With r²SCAN, we obtain for cubic Fe₆MgSc₁₂ (Im-3) a Drude plasma frequency of 1.88 eV, a r.m.s. Fermi speed of 1.66 ×10⁵ m/s, a product of resistivity and mean free path of 25.2 ×10⁻¹⁶ Ω m² and a spin polarization of the current of 23 %. Calculations on orthorhombic MgNiTiO₉P₂ (Pnma) with r2SCAN+U yield a Bader volume averaged over Mg sites of 5.8 Å3, a Bader volume averaged over Ni sites of 8.9 Å3, a Bader volume averaged over Ti sites of 6.9 Å3, a Bader volume averaged over P sites of 2.7 Å3 and a Bader volume averaged over O sites of 15.1 Å3. With HSE, we obtain for KLiPaSe3 (Cmcm) a computed min. direct gap of 2.38 eV. Calculations on monoclinic praseodymium orthotantalate (P2₁/c) with r²SCAN yield a shear modulus μ of 48.0 GPa, an elastic modulus of 130 GPa, a Poisson ratio of 0.36, a mass per unit volume of 7.94 g/cc, a hydrostatic bulk modulus of 145 GPa and a universal anisotropy factor AU of 6.7. With r²SCAN, we obtain for trigonal Mo₂W₄Ta₃ (P-3m1) a mean atoms-in-molecules (AIM) charge on Ta of 0.56 e, a mean atoms-in-molecules (AIM) charge on W of -0.42 e and a mean atoms-in-molecules (AIM) charge on Mo of 0.01 e. With r²SCAN, we obtain for monoclinic RbZn₄B₃O₉ (P2/c) a second-order elastic constant C11 of 79.1 GPa, a second-order elastic constant C12 of 44.4 GPa, a second-order elastic constant C13 of 59.6 GPa, a second-order elastic constant C22 of 159 GPa, a second-order elastic constant C23 of 50.6 GPa and a second-order elastic constant C33 of 91.4 GPa. Calculations on Ta5V (Cmcm) with r²SCAN yield a ratio of absorption cross-section to particle volume for a small sphere suspended in water at wavelengths of 400 to 700 nm of 9.4 μm²/μm³ and a ratio of absorption cross-section to particle volume for a small sphere suspended in water at wavelengths of 700 to 1350 nm of 3.2 μm²/μm³. With r²SCAN, we obtain for rhombohedral Au₉Ag₂Ca (R-3m) an interband part of Im ε(ω) at a photon energy of 3 eV of 8.4 and an interband part of Im ε(ω) at a photon energy of 5 eV of 4.4. With r2SCAN+rVV10 shifted to the HSE06 gap, we obtain for RhI3 (C2/m) a n(0) of 2.86, an optical dielectric constant of 8.19, an optical constant n at 589 nm of 3.74, a static electronic birefringence of 0.231, an optical birefringence at 589 nm of 0.503 and a direct absorption edge (α = 1 μm⁻¹) of 2.03 eV. With r²SCAN, we obtain for tetragonal Sn₆InCo₄ (I-42m) an interband part of Im ε(ω) at a photon energy of 0.5 eV of 43, an interband part of Im ε(ω) at a photon energy of 0.75 eV of 17, an interband part of Im ε(ω) at a photon energy of 1 eV of 17, an interband part of Im ε(ω) at a photon energy of 1.25 eV of 18, an interband part of Im ε(ω) at a photon energy of 1.5 eV of 21 and an interband part of Im ε(ω) at a photon energy of 2 eV of 20. With r2SCAN+rVV10, we obtain for triclinic C₂₄H₂₈Nd₂O₂₆ (P-1) a shear modulus μ of 14.0 GPa, an elastic modulus of 36.7 GPa, a Poisson ratio of 0.31, a mass per unit volume of 2.24 g/cc, a hydrostatic bulk modulus of 23.2 GPa and a universal anisotropy factor AU of 5.8. Calculations on triclinic C₁₄H₁₇F₂NO₄ (P-1) with r2SCAN+rVV10 shifted to the HSE06 gap yield a refractive index at 589 nm in a direction 52° from the b axis of 1.59, a refractive index at 41° from [001] at a wavelength of 589 nm of 1.62 and a refractive index at 589 nm in a direction 38° from the b axis of 1.73. With r2SCAN+U, we obtain for monoclinic CuCaSrF₆ (C2/c) a Bader volume averaged over Sr sites of 17.8 Å3, a Bader volume averaged over Ca sites of 11.7 Å3, a Bader volume averaged over Cu sites of 8.8 Å3 and a Bader volume averaged over F sites of 16.6 Å3. Calculations on tetragonal ZnRb₃H₅ (I4/mcm) with GW (G₀W₀@r2SCAN) yield a computed min. direct gap of 5.97 eV, a quasi-particle pole strength at the valence band top of 0.78, a CBM quasiparticle weight Z of 0.84, a computed band gap including spin-orbit coupling of 5.90 eV and a computed minimum direct band gap with spin-orbit coupling of 5.98 eV. With r2SCAN+U+rVV10 shifted to the HSE06 gap, we obtain for monoclinic MoTlHBr₆ (C2) a n(0) of 2.30, an optical dielectric constant of 5.28, an optical constant n at 589 nm of 1.75, a static electronic birefringence of 0.127, an optical birefringence at 589 nm of 1.151 and a direct absorption edge (α = 1 μm⁻¹) of 1.17 eV. Calculations on orthorhombic CrSr₂N₃ (Cmcm) with r²SCAN yield an average chromium spin moment with its induced spin polarisation included of 0.37 μ_B.